Calculated properties

With r2SCAN+D4, we obtain for orthorhombic AlCu2Ga4InLa2 (Pmm2) a DOS within ~0.2 eV of EF of 0.267 states/eV per atom. Calculations on trigonal Pt2S2Se4Ti (P3m1) (P = 1.5 GPa) with MS-PBEl yield a DOS within ~0.2 eV of EF of 0.227 states/eV per atom. Calculations on tetragonal Al3Fe4Mn (P4/mmm) (uniaxial strain ∥ [001]: +2%, transverse dimensions constant) with GGA-PBEsol (remark: doubtful: the run may have ended in a false, metastable or unconverged electronic or spin state) yield a DOS within ~0.2 eV of EF of 1.134 states/eV per atom, an electron spin polarization in an energy window around EF of 18.60 %, a MAE per atom (> 0 for easy axis) of 0.005 meV atom⁻¹, a uniaxial magnetocrystalline anisotropy constant Ku (positive for easy axis) of 0.071 MJ/m³ and an orbital magnetic moment of the most magnetic element of 0.016 μ_B. Calculations on tetragonal Co2Ga2HfIr2Ti (P-4m2) (keeping the HfMnIr2Co2Ga2 lattice) with GGA-PBEsol yield a DOS within ~0.2 eV of EF of 0.480 states/eV per atom, an electron spin polarization in an energy window around EF of 29.76 %, a highest spin magnetic moment among all atomic sites of 0.827 μ_B, a MAE per atom (> 0 for easy axis) of -0.080 meV atom⁻¹, a uniaxial magnetocrystalline anisotropy constant Ku (positive for easy axis) of -0.953 MJ/m³ and an orbital magnetic moment of the most magnetic element of 0.006 μ_B. Calculations on GaAuTe2 (R-3m) (on the lattice of ScAuTe2) with GGA-PBEsol yield a DOS within ~0.2 eV of EF of 0.542 states/eV per atom and a Fermi velocity averaged over the Fermi surface of 8.211 10⁵ m/s. With GAM, we obtain for orthorhombic In5P2Sb3 (Immm) a DOS within ~0.2 eV of EF of 0.529 states/eV per atom. Calculations on hexagonal dinickel germanide (P-62m) with DFT-LDA (remark: doubtful) yield a DOS within ~0.2 eV of EF of 0.422 states/eV per atom. With r²SCAN, we obtain for orthorhombic Fe2Ir2Pd3Pt (Pmmm) a DOS within ~0.2 eV of EF of 0.741 states/eV per atom, an electron spin polarization in an energy window around EF of 17.81 % and a highest spin magnetic moment among all atomic sites of 3.435 μ_B. With optB88-vdW, we obtain for cubic palladium monosilicide (Pm-3m) a DOS within ~0.2 eV of EF of 0.404 states/eV per atom, a Fermi velocity averaged over the Fermi surface of 8.461 10⁵ m/s and a ΔE relative to Pnma of 264.7 meV atom⁻¹. With WC, we obtain for rhombohedral BiLaLuSb (R3m) a DOS within ~0.2 eV of EF of 0.166 states/eV per atom and a Fermi velocity averaged over the Fermi surface of 6.155 10⁵ m/s. With GGA-PBEsol, we obtain for Mn5Ir (Amm2) (on the lattice of Mn5Ni) a DOS within ~0.2 eV of EF of 1.042 states/eV per atom. With r²SCAN, we obtain for orthorhombic Co3Fe2Ni2Pt (Pmm2) a DOS within ~0.2 eV of EF of 0.573 states/eV per atom, an electron spin polarization in an energy window around EF of -50.00 %, a G_VRH of 83.20 GPa, a Young's modulus (Voigt–Reuss–Hill average) of 220.5 GPa, a highest spin magnetic moment among all atomic sites of 3.137 μ_B and a Poisson's ratio (Voigt–Reuss–Hill average) of 0.325.